Computed values

r2SCAN + T-matrix and Boltzmann transport gives N-site Cl in cubic boron nitride (neutral charge state) (remark: this method missed its lab check) a threshold defect concentration (lowering the lattice thermal conductivity at 300 K by 10%) of 3.9e+18 cm⁻³ and a threshold defect concentration (lowering the lattice thermal conductivity at 300 K by 50%) of 6.7e+19 cm⁻³.